Calculated properties

the dissociation of adsorbed MoO2I into adsorbed MoOI and O on Mo(110) was studied in harmonic transition-state theory on r²SCAN+rVV10//rev-vdW-DF2 (remark: the same calculation in rev-vdW-DF2 missed its lab check on barriers; a bond is so stretched that an adsorbate may be little more than its pieces; the saddle has no imaginary mode on a rigid slab; an earlier saddle may be higher), where its decadic logarithm of the forward rate coefficient in s⁻¹ at 200 °C equals 9.5, its decadic logarithm of the forward rate coefficient in s⁻¹ at 300 °C equals 10.1 and its decadic logarithm of the forward rate coefficient in s⁻¹ at 400 °C equals 10.5.
*CH3CHC(O)CHC + *O → *CH2CHC(O)CHC + *OH on Ru(0001) was studied in harmonic transition-state theory on r²SCAN+rVV10//rev-vdW-DF2 (remark: the same calculation in rev-vdW-DF2 missed its lab check on barriers), where its log10 of the forward rate constant in s⁻¹ at 200 °C, per site at unit coverages equals -2.8, its log10 of the forward rate constant in s⁻¹ at 300 °C, per site at unit coverages equals 0.0, its log10 of the forward rate constant in s⁻¹ at 400 °C, per site at unit coverages equals 2.0 and its log₁₀(k_−1/s⁻¹), reverse step, per site with θ = 1 for each reacting adsorbate, T = 300 °C equals 1.8.